Calculated properties

## Ca3Ni8Sn (R3m)
DFT-r2SCAN results
worst-axis resistivity scaling figure of merit ρ0 × λ: 25.5 ×10⁻¹⁶ Ω m²
current spin polarization: -2 %

## monoclinic ZrRh3Si2 (C2/m, #12)
DFT-r2SCAN results
worst-axis resistivity scaling figure of merit ρ0 × λ: 46.4 ×10⁻¹⁶ Ω m²

## ThPd6Pb (P4/mmm)
DFT-r2SCAN results
worst-axis resistivity scaling figure of merit ρ0 × λ: 36.0 ×10⁻¹⁶ Ω m²

## orthorhombic DyCoGe (Pnma, #62)
DFT-r2SCAN results
worst-axis resistivity scaling figure of merit ρ0 × λ: 51.4 ×10⁻¹⁶ Ω m²

## hexagonal CaZn3Sb3 (P6_3/m, #176)
r2SCAN+rVV10 results
worst-axis resistivity scaling figure of merit ρ0 × λ: 51.0 ×10⁻¹⁶ Ω m²

## tetragonal BaPtGeSi2 (I4mm, #107)
DFT-r2SCAN results
worst-axis resistivity scaling figure of merit ρ0 × λ: 25.4 ×10⁻¹⁶ Ω m²

## La2Au6Ga3 (R-3c)
DFT-r2SCAN results
worst-axis resistivity scaling figure of merit ρ0 × λ: 28.2 ×10⁻¹⁶ Ω m²

## rhombohedral Y3Fe7B2 (R-3m, #166)
DFT-r2SCAN results
worst-axis resistivity scaling figure of merit ρ0 × λ: 120 ×10⁻¹⁶ Ω m²

## tetragonal TaPd9In2 (P4/mmm, #123)
DFT-r2SCAN results
worst-axis resistivity scaling figure of merit ρ0 × λ: 44.5 ×10⁻¹⁶ Ω m²

## rhombohedral Ca3PdPt8 (R3m, #160)
DFT-r2SCAN results
worst-axis resistivity scaling figure of merit ρ0 × λ: 18.0 ×10⁻¹⁶ Ω m²

## orthorhombic Ni3Al2B2 (Cmmm, #65)
DFT-r2SCAN results
worst-axis resistivity scaling figure of merit ρ0 × λ: 15.8 ×10⁻¹⁶ Ω m²

## orthorhombic MgPdAu6 (Fmmm, #69)
DFT-r2SCAN results
worst-axis resistivity scaling figure of merit ρ0 × λ: 12.1 ×10⁻¹⁶ Ω m²